First-principles data

When a kink in a ledge lying along [-111] on the (211) surface plane of molybdenum [Im-3m, #229] (ideal (1×1) termination, via the high-index (15 5 8) and (15 7 10) faces with kinks 8.1 Å apart and 10.6- and 11.6-Å-wide terraces, averaged over its two kinds of kink) is calculated with r²SCAN+rVV10 on rescaled PBEsol geometries (remark: this method missed its lab check; not converged with the slab's thickness or the k-mesh), the kink creation energy is 297 meV, the estimated mean kink–kink distance for noninteracting thermal kinks at T = 25 °C is 14000 nm, the estimated mean kink–kink distance for noninteracting thermal kinks at T = 200 °C is 200 nm and the estimated mean kink–kink distance for noninteracting thermal kinks at T = 400 °C is 23 nm.